Computed values

* tetragonal Ca2FeO3Br (P4/nmm, no. 129), two-dimensional structure, 2-layer slab: HISS (remark: not the ground state) maximum atom-resolved spin moment 4.091 μB
* tetragonal Y3Si2 (P4/mbm, no. 127), Gd_Y center (4-fold site), 1 of 18 replaced: PBEsol+SOC density of states within about 0.4 eV of the Fermi energy 0.846 states/eV per atom, net magnetic moment of the simulation cell (spin only) 8.053 μB, maximum atom-resolved spin moment 6.903 μB, maximum absolute local orbital moment 0.028 μB